Simulation summary

With DD-RSH-CAM, we obtain for a Sc(Al) center in Al7BN8 in Cm (atomically ordered alloy, substitution at the 4b Wyckoff site, 4 neighbouring N atoms, average site–N distance 1.90 Å) a distance from the Sc atom to its nearest neighbour, N (charge +2) of 1.99 Å, a displacement of the Sc atom from the lattice site (charge +2) of 0.54 Å, a distance from the Sc atom to its nearest neighbour, N (charge 0) of 1.99 Å, a displacement of the Sc atom from the lattice site (charge 0) of 0.09 Å, a distance from the Sc atom to its nearest neighbour, N (charge -1) of 2.05 Å and a displacement of the Sc atom from the lattice site (charge -1) of 0.16 Å.